Fe8Pt (space group I4/mmm), (100) facet, 12.8 Å film by vdW-DF2 => work function 4.50 eV
Mn2Ga5, (100) film, about 9 Å thick, with In for the outermost Ga by r²SCAN (remark: doubtful) => work function 4.05 eV
Sc3Pt4In (space group R-3m), (10-10) surface, 4.0 Å film by HSE => work function 3.47 eV
Ti4CuGa5 (space group P4/m), (110) facet, 8.8 Å film by GGA-PBEsol => work function 3.70 eV
CaNiSi2 (space group P63/mmc), (11-20) facet, 5.8 Å film by rMS-RPBEl => work function 3.63 eV
Ru3CoNiAl5 (space group P4mm), (110) facet, 4.2 Å film by BEEF-vdW => work function 4.86 eV
RhSbSe4, I atom occupying a Se lattice site (next to 1 Rh and 2 Sb) in a sheet, 1 in 24 by WC => work function 4.85 eV
Ta5Nb2 (space group I4/mmm), (001) facet, 11.5 Å film by v2-sregTM => work function 3.77 eV
Hf2PtAu, (001) film, about 13 Å thick (on the ordered crystal's own axes), with Zr for the outermost Hf by HSE => work function 2.88 eV
CoPd2 (space group Immm), (001) facet, 8.1 Å film by GGA-PBEsol => work function 4.72 eV
Mn2FePtNi2 (space group P4mm), (110) facet, 3.8 Å film by GGA-PBEsol => work function 4.70 eV
ScZrRuGa (space group P4mm), (110) surface, 11.5 Å film by GGA-PBEsol => work function 4.17 eV